Calculated properties

At the r²SCAN level, Y<sub>2</sub>Ni<sub>2</sub>Ge [C2/c, monoclinic] shows an imaginary dielectric function ε<sub>2</sub> (interband only) at 0.5 eV of 73, an imaginary dielectric function ε<sub>2</sub> (interband only) at 0.75 eV of 46, an imaginary dielectric function ε<sub>2</sub> (interband only) at 1 eV of 33, an imaginary dielectric function ε<sub>2</sub> (interband only) at 1.25 eV of 26, an imaginary dielectric function ε<sub>2</sub> (interband only) at 1.5 eV of 24 and an imaginary dielectric function ε<sub>2</sub> (interband only) at 2 eV of 18.

According to HSE, KTl<sub>3</sub>Mn<sub>2</sub>Cl<sub>9</sub> [P-3m1, trigonal] has a calculated spin-resolved band gap (one channel) of 4.95 eV.

At the r²SCAN level, TiTa3W4 [Immm] shows a real part of the dielectric function at 633 nm of 0.11 and an ε<sub>2</sub> at 633 nm of 22.

According to r2SCAN shifted to the HSE06 gap, AuGeP [C2, monoclinic] has a principal refractive index at 589 nm (44° from a) of 4.55, a refractive index at 589 nm for light polarized along b of 5.14 and a refractive index at 15° from [001] at a wavelength of 589 nm of 5.63.

According to r²SCAN, NaGdMo2O8 [I-4] has a calculated minimum direct band gap of 3.65 eV.

At the r²SCAN level, Na3Mg2TaO6 [C2/m] shows an energy above the hull (EAH) of 7 meV atom⁻¹, a cohesive energy per atom of 5.30 eV atom⁻¹, a volumetric mass density of 5.00 g/cm3 and an energy of formation including the spin-orbit interaction of -2.664 eV atom⁻¹.

According to r²SCAN, BaAgZn<sub>2</sub> [R3m, rhombohedral] has a principal EFG component V<sub>zz</sub> at the Ba site of -12.5 ×10²¹ V/m², a Ba quadrupolar asymmetry parameter η<sub>Q</sub> of 0.00, a magnitude of C<sub>Q</sub>(Ba) of 71.6 MHz, a frequency of the uppermost Ba NQR line of 35.8 MHz, a principal EFG component V<sub>zz</sub> at the Ag site of 12.8 ×10²¹ V/m² and an Ag quadrupolar asymmetry parameter η<sub>Q</sub> of 0.00.

At the r²SCAN level, Rb<sub>2</sub>CrPu<sub>3</sub>O<sub>12</sub> [C2/m, monoclinic] shows a magnetic moment per atom of 0.44 μB per atom.

At the r²SCAN level, Ti<sub>3</sub>Ta<sub>2</sub>C<sub>4</sub> [C2/m, monoclinic] shows a Ti 3d projected DOS at the Fermi level (states/eV per Ti atom) of 0.37, a Ta 5d projected DOS at the Fermi level (states/eV per Ta atom) of 0.52 and a C 2p projected DOS at the Fermi level (states/eV per C atom) of 0.076.

According to r2SCAN+U shifted to the HSE06 gap, clinopyroxene NaCrGe<sub>2</sub>O<sub>6</sub> has a refractive index at 8° from [001] at a wavelength of 589 nm of 1.82, a refractive index at 589 nm for light polarized along b of 1.84 and an index of refraction at 589 nm approximately perpendicular to the bc-plane of 1.86.

According to r2SCAN+rVV10, Ti<sub>3</sub>NbS<sub>8</sub> [R-3m, rhombohedral] has a bulk modulus B of 42 GPa.

At the r²SCAN level, ZrMn<sub>11</sub>B [P1, triclinic] shows a magnetic moment per atom of 0.00 μB per atom.